Computed values

According to GW (G0W0@PBE), ordered Sn0.25Si0.75 in P-4m2, #115 (uniaxial [110] strain of +1.5%) has a calculated band gap of 0.58 eV.